Crystal, Symmetry, Functional, Remark, Formation energy from the elements [eV atom⁻¹]
GaY2BP4, Pm, rev-vdW-DF2, doubtful: it includes the strain energy of another functional's geometry, -0.66
MgCdZnTe3, Cm, r2SCAN+D3(BJ), -, -0.69